Task: estimate the ωB97M-V//r2SCAN+rVV10 result for the reaction [C6H6N]* + HfCp(OMe)3 → OMe* + [C6H6N]Hf(C5H5)(OMe)2 (HfCp(OMe)3 = (cyclopentadienyl)trimethoxohafnium) at a full inhibitor layer of aniline (bound by aniline + OH* → C6H6N* + H2O; 4.2 per nm²), less one molecule per cell, on amorphous HfO2 with 6.7 OH per nm² (1.19 nm² cell) (remark: not checked against measurements; one patch of a glass that a learned potential made).
Answer: reaction energy (from the separated reactants to the separated products) 0.25 eV

Q: What does transition-state theory on r2SCAN+rVV10 give for the reaction CCTBA → Co2(CO)6* + C6H10* (CCTBA = dicobalt hexacarbonyl tert-butylacetylene) at a full inhibitor layer of butanethiol (bound by BuSH → C4H9S* + ½ H2; 5.6 per nm²), less one molecule per cell, on bare (100) face of TiN (surface cell area 1.78 nm², p = 10 Pa) (remark: not checked against measurements; a surface atom is drawn up, over an unknown barrier; from a constrained structure, not a true saddle; its electronic state is in doubt; the inhibitors move aside, over an unknown barrier; the reference layer relaxed to a lower form; with estimated vibrations)?
A: The log10 of the prefactor of the reaction from the adsorbed state in s⁻¹ (250 °C) is 12.9 and the log10 of the rate constant of the reaction from the adsorbed state in s⁻¹ (250 °C) is -54.9.

Q: What does r2SCAN+rVV10 give for the reaction Mo(CO)6 → Mo(CO)5* + CO on α-cristobalite SiO₂(101) slab terminated with OCH₃ at 4.9 groups/nm² (slab cell with a surface area of 1.63 nm²) (remark: this method missed its lab check on barriers; a lower, reacted state exists)?
A: The activation barrier (from the adsorbed state) is 1.33 eV.

Q: What does r2SCAN+rVV10 give for the reaction Ru(chd)(CO)3 → Ru(chd)(CO)2* + CO* (Ru(chd)(CO)3 = tricarbonyl(1,3-cyclohexadiene)ruthenium) at a full inhibitor layer of butanethiol (bound by BuSH → C4H9S* + ½ H2; 6.1 per nm²), less one molecule per cell, on bare Cu(111) (1.48 nm² cell) (remark: not checked against measurements)?
A: The transition-state energy (relative to the separated reactants) is 1.84 eV, the activation barrier (from the adsorbed state) is 2.44 eV, the shift of the transition-state energy by the inhibitor (inhibited less uninhibited surface, each at its best site) is 2.89 eV and the reaction energy (from the separated reactants to the adsorbed products) is 1.78 eV.

Task: estimate the r2SCAN+rVV10 result for the reaction Al(iBu)3 → Al(iBu)2* + iBu* (Al(iBu)3 = triisobutylaluminium) at a full inhibitor layer of (dimethylamino)trimethylsilane (bound by SiMe3(NMe2) → SiC5H14N* + ½ H2; 2.0 per nm²) on clean (110) surface of tungsten (slab cell with a surface area of 1.48 nm²) (remark: not checked against measurements; from a constrained structure, not a true saddle; the inhibitors move aside, over an unknown barrier).
Answer: transition-state energy (relative to the separated reactants) 0.64 eV, activation barrier (from the adsorbed state) 1.48 eV and shift of the transition-state energy by the inhibitor (inhibited less uninhibited surface, each at its best site) 3.66 eV

Q: What does transition-state theory on ωB97M-V//r2SCAN+rVV10 give for tris(acetylacetonato)rhodium adsorbed on amorphous Si₃N₄ film surface with NH₂ and NH site densities of 4.3 and 4.3 nm⁻², respectively (surface cell area 2.33 nm², p = 10 Pa) (remark: not checked against measurements; one patch of a glass that a learned potential made; the slab has a lower form)?
A: The log10 of the equilibrium fractional coverage by the intact molecule, ignoring reactions (250 °C) is -4.9.

Task: estimate the optB88-vdW//r2SCAN+rVV10 result for the reaction MoO2Cl2 → MoO2Cl* + Cl* at a full inhibitor layer of butylphosphonic acid (bound by BuPO3H2 → PC4H10O3* + ½ H2; 4.8 per nm²), less one molecule per cell, on bare Pt(111) (1.67 nm² cell) (remark: not checked against measurements; the reference layer relaxed to a lower form).
Answer: reaction energy (from the separated reactants to the adsorbed products) -1.27 eV

Q: What does transition-state theory on ωB97M-V//r2SCAN+rVV10 give for the reaction O-H* + Ru(EtCp)(dmpd) → O-Ru(dmpd)* + EtCpH (Ru(EtCp)(dmpd) = (2,4-dimethylpentadienyl)(ethylcyclopentadienyl)ruthenium) on amorphous Ta₂O₅ surface bearing 4.7 OH groups per nm² (surface cell area 1.27 nm², p = 10 Pa) (remark: r2SCAN+rVV10 missed its lab check on sticking probabilities; one patch of a glass that a learned potential made; the saddle may be that of another motion; the slab has a lower form)?
A: The log10 of the rate constant of the reaction from the adsorbed state in s⁻¹ (250 °C) is -3.9.

Task: estimate the r2SCAN+rVV10 result for bis(ethylbenzene)molybdenum adsorbed on amorphous Si2N2O with 1.7 NH2, 3.4 OH and 3.4 NH per nm² (1.18 nm² cell) (remark: one patch of a glass that a learned potential made; the slab has a lower form).
Answer: shortest distance from the molecule's Mo to the surface's H 3.00 Å and net Bader charge of the adsorbed molecule 0.04 e

Task: estimate the transition-state theory on r2SCAN+rVV10 result for the reaction [C5H5N]* + Ru(tmm)(CO)3 → [C5H5N]Ru(tmm)(CO)2* + CO (Ru(tmm)(CO)3 = tricarbonyl(trimethylenemethane)ruthenium) at a full inhibitor layer of pyridine (bound by pyridine → pyridine*; 1.9 per nm²) on Ru(0001) surface covered by disordered RuO₂ with 3.8 OH/nm² (Ru native-oxide model) (surface cell area 1.57 nm², p = 10 Pa) (remark: not checked against measurements; an upper limit; from a constrained structure, not a true saddle; one patch of a glass that a learned potential made; other bonds change too; the final products' energy is unknown; the reference layer relaxed to a lower form; the true top may be higher; with estimated vibrations).
Answer: log10 of the net rate per site in s⁻¹, ignoring competing reactions (150 °C) -23.4, log10 of the net rate per site in s⁻¹, ignoring competing reactions (250 °C) -19.2 and log10 of the net rate per site in s⁻¹, ignoring competing reactions (350 °C) -16.3

Task: estimate the r2SCAN+rVV10 result for RuO4 adsorbed on a full inhibitor layer of butanoic acid (bound by nPrCOOH → C4H7O2* + ½ H2; 6.3 per nm²), less one molecule per cell, on clean (0001) surface of ruthenium (slab cell with a surface area of 1.57 nm²) (remark: it binds more strongly between the inhibitors; the adsorbed precursor is ionized, so this holds only at about one per cell).
Answer: shortest distance from the molecule's O to an inhibitor's H 2.35 Å, height of the precursor's Ru above the undisturbed layer's top heavy atom 1.0 Å and net Bader charge of the adsorbed molecule -0.58 e

Q: What does optB88-vdW//r2SCAN+rVV10 give for the reaction MoO2Cl2 → MoO2Cl* + Cl* at a full inhibitor layer of benzoic acid (bound by PhCOOH → C7H5O2* + ½ H2; 2.0 per nm²), less one molecule per cell, on clean (110) surface of molybdenum (slab cell with a surface area of 1.54 nm²) (remark: not checked against measurements)?
A: The reaction energy (from the separated reactants to the adsorbed products) is -5.09 eV.

Q: What does transition-state theory on r2SCAN+rVV10 give for the reaction O-H* + AlMe2(OiPr) → O-AlMe2* + iPrOH (AlMe2(OiPr) = isopropoxodimethylaluminium) at a full inhibitor layer of (dimethylamino)trimethylsilane (bound by SiMe3(NMe2) + H* → SiC3H9* + C2H7N; 2.7 per nm²) on amorphous Al2O3 with 7.2 OH per nm² (1.11 nm² cell, gas at 10 Pa) (remark: not checked against measurements; one patch of a glass that a learned potential made; the slab has a lower form; the top may be a constrained point on the way into the layer; with estimated vibrations)?
A: The log10 of the rate constant of the reaction from the adsorbed state in s⁻¹ (250 °C) is 2.9, the log10 of the reverse rate constant in s⁻¹ (250 °C) is 2.6 and the log10 of the reaction probability per collision (250 °C) is -6.4.

Task: estimate the r2SCAN+rVV10 result for the reaction Ru(cymene)(chd) → C16H21Ru* + H* (by C-H scission, and then H2O leaves to the gas, taking the surface's OH with it; Ru(cymene)(chd) = (1,3-cyclohexadiene)(p-cymene)ruthenium) on wurtzite CoO(0001) with 5.7 bridging OH per nm² (a model of cobalt's native oxide) (1.40 nm² cell).
Answer: H-O distance at the transition state (a bond that the reaction forms) 1.27 Å, C-Co distance at the transition state (a bond that the reaction forms) 2.18 Å, C-H distance at the transition state (a bond that the reaction breaks) 1.44 Å and lower bound on the transition state's imaginary frequency 1247 cm-1

Q: What does transition-state theory on rev-vdW-DF2//r2SCAN+rVV10 give for the reaction Hf(NMe2)4 → C8H23HfN4* + H* (by C-H scission; Hf(NMe2)4 = tetrakis(dimethylamido)hafnium) on clean (111) surface of rhodium (surface cell area 0.99 nm², p = 10 Pa) (remark: this method missed its lab check on sticking probabilities; assumes that the H is carried off; crowded by its periodic images; its electronic state is in doubt; r2SCAN+rVV10's magnetism here may be an artefact)?
A: The log10 of the net rate per site in s⁻¹, ignoring competing reactions (150 °C) is 4.1, the log10 of the net rate per site in s⁻¹, ignoring competing reactions (250 °C) is 4.1, the log10 of the net rate per site in s⁻¹, ignoring competing reactions (350 °C) is 4.0 and the log10 of the net rate per site in s⁻¹, ignoring competing reactions (450 °C) is 4.0.

Q: What does transition-state theory on optB88-vdW//r2SCAN+rVV10 give for tetrakis(dimethylamido)hafnium adsorbed on a full inhibitor layer of bis(dimethylamino)dimethylsilane (bound by SiMe2(NMe2)2 + H* → SiC4H12N* + C2H7N; 2.0 per nm²), less one molecule per cell, on amorphous MoO₃ surface bearing 4.1 OH groups per square nanometer, a model of the native oxide on Mo metal (surface cell area 1.46 nm², p = 10 Pa) (remark: not checked against measurements; its electronic state is in doubt; one patch of a glass that a learned potential made; with estimated vibrations)?
A: The log10 of the equilibrium fractional coverage by the intact molecule, ignoring reactions (250 °C) is 0.0.